Computed values

At the SevenNet-l3i5 (machine-learned potential) level, Sr2CdO3 (Imm2, #44) (+2.4% (001) biaxial strain) (remark: without LO-TO splitting) shows a maximum zone-center phonon frequency (no LO-TO splitting) of 405 cm^-1.

According to DFT-PBEsol, V2Cu (P21/m, #11) has a lowest q = 0 optical phonon frequency ν_opt (minus sign if imaginary) of 98.77 cm^-1.

According to DFT-PBEsol, molybdenum diarsenide (C2/m, #12) ([001]–[010] shear strain: +6.75%) has a lowest q = 0 optical phonon frequency ν_opt (minus sign if imaginary) of 124.5 cm^-1.

According to optB88-vdW, Ti2SSeTe2 (Pm, #6) has an atomic volume of 24.8 Å3/atom.

At the DFT-PBEsol level, La3CuSnSe7 (P63) (-4.5% uniaxial strain along [11-20], other dimensions held) shows a strain energy Es of 16.38 meV/atom and a σ_uniaxial (tensile > 0) of -4.733 GPa.

According to v2-sregTM, Co2Pd3Pt3 (Fmmm) has an average DOS within approximately ±0.4 eV of the Fermi level of 1.418 states/eV per atom, a spin polarisation near the Fermi level of -56.79 % and a maximum site-projected spin moment of 2.093 μ_B.

At the DFT-r2SCAN level, LiCuHgSnS4 (I-4, #82) shows a lowest q = 0 optical phonon frequency ν_opt (minus sign if imaginary) of 47.94 cm^-1.

At the DFT (LDA) level, Ba4Zn (I4/mmm, #139) (remark: doubtful: it includes the strain energy of another functional's geometry) shows a ΔEf of -0.04 eV atom⁻¹.

According to DFT-HSE06, wurtzite aluminum arsenide (P63mc, #186) (-2.4% axial strain in the [0001] direction) has a theoretical bandgap energy of 2.26 eV. As measured, unstrained AlAs (phase not stated) has a band gap of 2.24 eV (4.2 K).

According to DFT-PBEsol, AgCdPO4 (I-4) has an elastic stiffness c33 of 58.63 GPa, an elastic stiffness c44 of 13.15 GPa, a Voigt-Reuss-Hill Poisson ratio ν_VRH of 0.431, an isotropic aggregate VP of 4.017 km s⁻¹, a S-wave velocity of the polycrystalline material of 1.400 km s⁻¹ and a Debye temperature derived from elastic moduli of 189.7 K.

According to DFT-PBEsol, Cu3Au-type Ni3Sn (+3% (001) biaxial strain) (remark: without LO-TO splitting) has a maximum zone-center phonon frequency (no LO-TO splitting) of 255 cm^-1.

At the DFT-PBEsol level, ordered Mg0.25Cd0.75S (P3m1, #156) (-1.5% axial strain in the [0001] direction) shows a low-frequency dielectric constant of 8.7.